[DFT-r2SCAN] Hf2Fe2Ir2GaAl [P-4m2]: mean atoms-in-molecules (AIM) basin volume for Hf = 11.8 Å3, mean atoms-in-molecules (AIM) basin volume for Fe = 13.7 Å3, mean atoms-in-molecules (AIM) basin volume for Ir = 23.5 Å3, mean atoms-in-molecules (AIM) basin volume for Ga = 12.2 Å3, mean atoms-in-molecules (AIM) basin volume for Al = 6.0 Å3
[DFT-r2SCAN] Mo6TbS8 [No. 148]: electric field gradient V_zz at Mo = 3.61 ×10²¹ V/m², asymmetry parameter η of the Mo EFG tensor = 0.82, magnitude of e²qQ/h at the Mo site = 1.92 MHz, max. NQR freq. (Mo) = 0.524 MHz